Ta6Cd3Ag in Amm2, orthorhombic; r2SCAN; DOS near EF (about ±0.4 eV) 0.507 states/eV per atom
MnPtBr6 in R-3, rhombohedral; r2SCAN (remark: not the ground state; doubtful); hole conductivity effective mass (directional harmonic mean) 2.606 mₑ
Ti5In3 in Cmmm, orthorhombic; AM05 (remark: doubtful: it includes the strain energy of another functional's geometry); enthalpy of formation -0.16 eV per atom
NbSiP in P4/nmm, tetragonal, applied [001]–[110] shear of +4.5%; HSE06; lowest ω_opt(Γ) (< 0 if imaginary) 136.4 cm⁻¹